Simulation summary

Within AM05, potassium germanide (KGe6) (space group Cmcm) is found to have an electronic density of states near the Fermi level (within about 0.4 eV) of 0.297 states/eV per atom. titanium palladium nickel silicide (Ti5Pd2NiSi8) (space group Pm) (-1% (001) biaxial strain) was studied in DFT-PBEsol, where its electronic density of states near the Fermi level (within about 0.4 eV) equals 0.450 states/eV per atom, its energy relative to the unstrained structure equals 2.328 meV per atom and its average in-plane normal stress (+ tensile, − compressive) equals -2.519 GPa.